Simulation summary

CoSi-on-CoSi(100) thermal ALD (Co/Si-terminated starting surface, Co(CH2CHCH2)(CO)3 pulse, then SiH4 pulse, then H2 pulse), doses: 10 Pa for 2 s then 100 Pa for 10 s then 100 Pa for 10 s, with 5 s purges | a mean-field microkinetic model on RPBE//rev-vdW-DF2 (worse than guessing on published processes) (remark: this model missed its lab check; growth from the precursor alone may be false; the model has no sink for the precursor's carbon, so any that stays limits growth; unlimited, CVD-like growth from an endless supply of gas, off the film's composition) | net Co growth per cycle (300 °C) 0.32 atoms/nm² | net Si growth per cycle (300 °C) 0.64 atoms/nm²